Simulation summary

compound; space group; system; theory; remark; result
cobalt vanadium oxide Co2V2O7; C2/c; -; PET-OMat-S (machine-learned potential); without LO-TO splitting; ω_max(Γ) 919 cm^-1
GeLi2S3SeSr; Cm; -; PET-OMat-S (machine-learned potential); -; "VRH shear modulus G 21.45 GPa; polycrystalline Young's modulus (Hill) 54.32 GPa; ν (Hill average) 0.266; longitudinal acoustic velocity (polycrystalline average) 4.544 km/s; speed of sound (shear waves, polycrystal) 2.566 km/s; Debye temperature from elastic constants 302.1 K"
Mn-Co-Fe compound MnCoFe2; P4/mmm; +1.5% uniaxial strain along [001]; MS0; -; magnetization M 1.84 μ_B/atom
Ti-Nb-Cu-Al compound TiNbCu4Al2; P4/mmm; -; DFT (PBEsol); -; "mean density of states in a window of roughly ±0.4 eV centred on E_F 0.603 states/eV per atom; spin polarisation near the Fermi level 0.95 %; max. atomic spin moment m_s 0.418 μ_B"